First-principles data

According to r²SCAN+rVV10, (0001)-oriented AlN with NH2 (θ = 0.75) and NH3 (θ = 0.25) preadsorbed on separate top Al atoms, plus HF adsorbed at an areal density of 8.0 × 10¹⁴ cm⁻² (1.00 nm² cell) (remark: the polar slab has an unscreened field) has a number of broken back bonds in the cell of 0.0. At the r²SCAN+rVV10 level, the silicon (111) surface, fully hydrogen-terminated with one H per top Si atom, after adsorbing 0.9 HCl per nm² (1.15 nm² cell) (remark: a rebuilt layer, which a real surface needn't reach) shows a number of broken back bonds in the cell of 1. According to r²SCAN+rVV10, initially clean Mo(110) after adsorption of 1.2 H atoms per nm² (0.84 nm² cell) has a number of broken back bonds in the cell of 0.0. At the r²SCAN+rVV10 level, initially clean Ru(10-10) after adsorption of 1.1 O atoms per nm² (0.92 nm² cell) (remark: its electronic state is in doubt; r2SCAN+rVV10's magnetism here may be an artefact) shows a number of broken back bonds in the cell of 0.0. According to r²SCAN+rVV10, 4.5 HF/nm² adsorbed on hydroxylated monoclinic ZrO2(-111) with an initial bridging-OH coverage of 4.5 nm⁻² (1.33 nm² cell) (remark: a rebuilt layer, which a real surface needn't reach) has a number of broken back bonds in the cell of 6. At the r²SCAN+rVV10 level, initially clean w-ZnO(10-10) after exchanging 3.0 O per nm² for 2 Cl each (1.34 nm² cell) (remark: a rebuilt layer, which a real surface needn't reach) shows a number of broken back bonds in the cell of 2. According to r²SCAN+rVV10, amorphous Al2O3 with F (rearranged, 2.7 O replaced per nm², 2 F added per O removed) (1.11 nm² cell) (remark: one patch of a glass that a learned potential made) has a number of broken back bonds in the cell of 0.0. According to r²SCAN+rVV10, initially clean rutile TiO2(110) with 1.7 O atoms per nm² each replaced by 2 F atoms (1.15 nm² cell) (remark: a rebuilt layer, which a real surface needn't reach; sensitive to the slab's thickness) has a number of broken back bonds in the cell of 2. At the r²SCAN+rVV10 level, Br-adsorbed RuAl(110) (θ = 1.0 Br/nm², initially adsorbate-free surface) (1.00 nm² cell) (remark: r2SCAN+rVV10's magnetism here may be an artefact) shows a number of broken back bonds in the cell of 0.0. According to r²SCAN+rVV10, silanol-terminated alpha-cristobalite SiO2 (101) surface (4.9 single OH/nm²) after a HCl uptake of 1.2 molecules/nm² (1.63 nm² cell) has a number of broken back bonds in the cell of 0.0. According to r²SCAN+rVV10, initially bare Si0.5Ge0.5(100), with buckled dimers (p(2×2)), after adsorbing 1.6 HCl per nm² (1.23 nm² cell) (remark: one random arrangement of the alloy) has a number of broken back bonds in the cell of 0.0. According to r²SCAN+rVV10, β-Si3N4(0001) with 6.0 NH2 and 6.0 NH per nm², after replacing 0.7 NH2 per nm² by F (1.50 nm² cell) has a number of broken back bonds in the cell of 0.0. At the r²SCAN+rVV10 level, the (111) surface of cubic bixbyite Y2O3, initially clean, following adsorption of 4.6 HCl nm⁻² (1.94 nm² cell) (remark: a rebuilt layer, which a real surface needn't reach) shows a number of broken back bonds in the cell of 4. According to r²SCAN+rVV10, initially clean Cu(110) after adsorption of 1.4 I atoms per nm² (0.72 nm² cell) has a number of broken back bonds in the cell of 0.0. At the r²SCAN+rVV10 level, initially bare TiN(100), after adsorbing 8.4 Cl per nm² (0.71 nm² cell) shows a number of broken back bonds in the cell of 0.0. At the r²SCAN+rVV10 level, Cl-substituted, OH-terminated amorphous InGaZnO4 (rearranged, 0.9 OH nm⁻² replaced) (1.16 nm² cell) (remark: one patch of a glass that a learned potential made) shows a number of broken back bonds in the cell of 0.0. At the r²SCAN+rVV10 level, formerly bare RuO2(110) after exchanging 0.9 O per nm² for Cl at 2 Cl per O (1.18 nm² cell) shows a number of broken back bonds in the cell of 0.0. At the r²SCAN+rVV10 level, initially bare Ir(111), after adsorbing 1.3 I per nm² (0.76 nm² cell) shows a number of broken back bonds in the cell of 0.0. At the r²SCAN+rVV10 level, initially clean Al(111) after adsorption of 21.8 F atoms per nm² (0.83 nm² cell) (remark: a rebuilt layer, which a real surface needn't reach) shows a number of broken back bonds in the cell of 40. According to r²SCAN+rVV10, initially clean Pd(111) after adsorption of 3.8 H atoms per nm² (0.79 nm² cell) (remark: its electronic state is in doubt; r2SCAN+rVV10's magnetism here may be an artefact) has a number of broken back bonds in the cell of 0.0. According to r²SCAN+rVV10, a rearranged form of fluorinated β-Ga2O3(010), with terminal F and bridging F, after adsorbing 2.9 HF per nm² (1.37 nm² cell) (remark: a rebuilt layer, which a real surface needn't reach) has a number of broken back bonds in the cell of 12. According to r²SCAN+rVV10, aminated monoclinic HfO2(001), with 3.8 bridging NH2 and 3.8 bridging OH per nm², after adsorbing 0.9 HF per nm² (1.05 nm² cell) (remark: a rebuilt layer, which a real surface needn't reach; the starting surface has a lower form) has a number of broken back bonds in the cell of 3. According to r²SCAN+rVV10, initially bare GaN(10-10), after adsorbing 2.0 HF per nm² (0.99 nm² cell) has a number of broken back bonds in the cell of 0.0. At the r²SCAN+rVV10 level, initially bare cubic TaN(100), after adsorbing 5.2 F per nm² (0.77 nm² cell) (remark: r2SCAN+rVV10's magnetism here may be an artefact; the starting surface has a lower form) shows a number of broken back bonds in the cell of 0.0. According to r²SCAN+rVV10, initially clean Ni(100) after adsorption of 25.0 H atoms per nm² (0.96 nm² cell) (remark: a rebuilt layer, which a real surface needn't reach; its electronic state is in doubt) has a number of broken back bonds in the cell of 8. According to r²SCAN+rVV10, initially bare NiAl(110), after adsorbing 8.7 F per nm² (0.92 nm² cell) (remark: a rebuilt layer, which a real surface needn't reach) has a number of broken back bonds in the cell of 33. According to r²SCAN+rVV10, initially clean Pt(110) after adsorption of 6.9 Cl atoms per nm² (0.87 nm² cell) (remark: its electronic state is in doubt; r2SCAN+rVV10's magnetism here may be an artefact) has a number of broken back bonds in the cell of 0.0. According to r²SCAN+rVV10, OH-terminated 4H-SiC(0001) (one OH per surface Si) with 12.2 OH/nm² replaced by F (0.98 nm² cell) (remark: a rebuilt layer, which a real surface needn't reach; on the hexagonally stacked one of this polytype's two terraces; the starting surface has a lower form) has a number of broken back bonds in the cell of 12. According to r²SCAN+rVV10, hydroxylated bixbyite In2O3(111), with 3.4 bridging OH per nm², after adsorbing 0.6 HF per nm² (1.78 nm² cell) has a number of broken back bonds in the cell of 0.0.